MgZrIrIn in F-43m by PET-OMAD-S (machine-learned potential) → B$_{0}$ 135 GPa